Computed values

Within DFT-PBE, Hf replacing La in NaCl-type lanthanum antimonide (substitution level 1/16) is found to have an electronic DOS in a window of about ±0.4 eV centered on the Fermi energy of 0.199 states/eV per atom.
Ta2PdSe6 in C2/m was studied in rev-vdW-DF2, where its electronic DOS in a window of about ±0.4 eV centered on the Fermi energy equals 0.203 states/eV per atom.
A neutral missing Ta atom (site 1 of 2) in Ta₃Ti₂C₅ in C2/m (calculated in a cell of 30 atoms) was studied in DFT-PBEsol, where its electronic DOS in a window of about ±0.4 eV centered on the Fermi energy equals 0.252 states/eV per atom.
O replacing C in Si₂CGe in Pmm2 (substitution level 1/8) was studied in vdW-DF-cx, where its electronic DOS in a window of about ±0.4 eV centered on the Fermi energy equals 0.087 states/eV per atom.
Within PBE+rVV10L, P replacing Se (site 1 of 3) in SnPtSSe₃ in P3m1 (substitution level 1/12) is found to have an electronic DOS in a window of about ±0.4 eV centered on the Fermi energy of 0.235 states/eV per atom.
Within DFT (LDA), Co₂NiSi₆ in P3̄m1 is found to have an electronic DOS in a window of about ±0.4 eV centered on the Fermi energy of 0.257 states/eV per atom.
Within DFT-PBEsol, Se substituting for C (site 1 of 2) in Ta6C2N in P312 (1 in 6) is found to have an electronic DOS in a window of about ±0.4 eV centered on the Fermi energy of 0.359 states/eV per atom.
Within DFT-r2SCAN, a neutral Ge vacancy (site 5 of 11) in PbGe11 in P3m1 (48-atom cell) is found to have an electronic DOS in a window of about ±0.4 eV centered on the Fermi energy of 0.135 states/eV per atom.
Fe4Pt5Ni7 in Cmm2 was studied in AM05, where its electronic DOS in a window of about ±0.4 eV centered on the Fermi energy equals 0.970 states/eV per atom, its spin polarization near the Fermi level equals -47.85 % and its largest local magnetic moment (spin contribution) equals 3.027 μB.
Hf replacing Ti in Zr₃Ti₂Si₃ in P6₃/mcm (doped with 25% hafnium) was studied in DFT-r2SCAN, where its electronic DOS in a window of about ±0.4 eV centered on the Fermi energy equals 0.532 states/eV per atom.
Within optB88-vdW, a neutral Al vacancy in Nb3AlC2 in P63/mmc (48-atom cell) is found to have an electronic DOS in a window of about ±0.4 eV centered on the Fermi energy of 0.363 states/eV per atom.
A neutral missing Ge atom in Sn₂CGe in R3m (calculated in a cell of 28 atoms) was studied in DFT-PBEsol, where its electronic DOS in a window of about ±0.4 eV centered on the Fermi energy equals 0.214 states/eV per atom.
Within DFT-PBE, TaMoC₂ in P6̄m2 is found to have an electronic DOS in a window of about ±0.4 eV centered on the Fermi energy of 0.469 states/eV per atom.
Ta3Sn in Pm-3n was studied in DFT-PBE (remark: doubtful), where its electronic DOS in a window of about ±0.4 eV centered on the Fermi energy equals 0.916 states/eV per atom.
SrLaSi₄ in P2/c was studied in rSCAN, where its electronic DOS in a window of about ±0.4 eV centered on the Fermi energy equals 0.346 states/eV per atom.
Within DFT (LDA), a neutral Se self-interstitial in ZrSe₃ (zirconium triselenide) in P2₁/m (calculated in a cell of 32 atoms) is found to have an electronic DOS in a window of about ±0.4 eV centered on the Fermi energy of 0.169 states/eV per atom.
Within DFT-PBEsol, Sb substituting for Sn in Ag3Zn3CdSn in Pmm2 (1 in 4) is found to have an electronic DOS in a window of about ±0.4 eV centered on the Fermi energy of 0.306 states/eV per atom.
Within DFT-PBE, a neutral C antisite on the Hf site in Hf₂W₂C₃ in R3̄m (calculated in a cell of 28 atoms) is found to have an electronic DOS in a window of about ±0.4 eV centered on the Fermi energy of 0.366 states/eV per atom.
Bi replacing Ti (site 1 of 3) in NbTi₃O₈ in Pmm2 (substitution level 1/6) was studied in DFT-PBEsol, where its electronic DOS in a window of about ±0.4 eV centered on the Fermi energy equals 0.334 states/eV per atom.
Nb2W3C2N3 in P-6m2 was studied in PW91, where its electronic DOS in a window of about ±0.4 eV centered on the Fermi energy equals 0.297 states/eV per atom.
Within PBE+D3(BJ), a neutral Se antisite on the W site (site 1 of 2) in TaW₂MoSe₈ in Pmm2 (calculated in a cell of 24 atoms) is found to have an electronic DOS in a window of about ±0.4 eV centered on the Fermi energy of 0.260 states/eV per atom.
Within DFT-PBEsol, Br substituting for S in Cs2CrS2 in Ibam (25% Br) (remark: doubtful) is found to have an electronic DOS in a window of about ±0.4 eV centered on the Fermi energy of 0.271 states/eV per atom and a spin polarization near the Fermi level of 97.07 %.
Ag replacing In in Pt₅InP in P4/mmm (substitution level 1/4) was studied in DFT-PBEsol, where its electronic DOS in a window of about ±0.4 eV centered on the Fermi energy equals 0.310 states/eV per atom.
Within DFT-PBEsol, F replacing O (next to 2 Ru and 1 W) in WRuO₄ in P4̄2₁m (substitution level 1/16) is found to have an electronic DOS in a window of about ±0.4 eV centered on the Fermi energy of 0.326 states/eV per atom.
Within DFT-PBEsol, GeSiCSn in Pm is found to have an electronic DOS in a window of about ±0.4 eV centered on the Fermi energy of 0.095 states/eV per atom.
Within WC, SrIr2 in I41/amd (under -1% of biaxial strain in the (001) plane) is found to have an electronic DOS in a window of about ±0.4 eV centered on the Fermi energy of 0.952 states/eV per atom.
Within DFT-r2SCAN, V3CrO8 in Cmmm is found to have an electronic DOS in a window of about ±0.4 eV centered on the Fermi energy of 0.341 states/eV per atom, a spin polarization near the Fermi level of 98.15 % and a largest local magnetic moment (spin contribution) of 2.161 μB.
Within DFT-PBE, a neutral C vacancy (next to 2 Ti and 4 Zr) in ZrTiC2 in P4/mmm (32-atom cell) is found to have an electronic DOS in a window of about ±0.4 eV centered on the Fermi energy of 0.227 states/eV per atom.
HfZrS2Te2 in Pm was studied in r2SCAN+D3(BJ), where its electronic DOS in a window of about ±0.4 eV centered on the Fermi energy equals 0.129 states/eV per atom.
Within DFT-r2SCAN, a neutral Al antisite on the Ni site in CoNiAl₂ in P2₁ (calculated in a cell of 32 atoms) is found to have an electronic DOS in a window of about ±0.4 eV centered on the Fermi energy of 0.573 states/eV per atom.
Mo₅B₆ in Cmmm was studied in DFT-r2SCAN, where its electronic DOS in a window of about ±0.4 eV centered on the Fermi energy equals 0.378 states/eV per atom.
Within DFT-PBEsol, Sn substituting for Bi (next to 3 Ag, 1 Cu and 10 Li) in Li4AgCuBi2 in R3m (25% Sn) is found to have an electronic DOS in a window of about ±0.4 eV centered on the Fermi energy of 0.128 states/eV per atom.